low-cristobalite SiO2(101) (single-silanol coverage: 4.9 nm⁻²), band of the O-H stretch of hydrogen-bonded OH bonded to Si (one mode per cell) at the reacting site after the step O-MoCl3(OH)* + H2O → O-MoCl2(OH)2* + HCl (earlier: MoCl5 binds at O-H and loses Cl as HCl, then H2O replaces the grafted group's Cl with OH, releasing HCl), A_cell = 1.6 nm²; r²SCAN+rVV10 (remark: such values missed their lab check in r2SCAN+rVV10; the product may have lower forms; rough for a hydrogen-bonded group); anharmonic wavenumber (Morse estimate) 3343 cm-1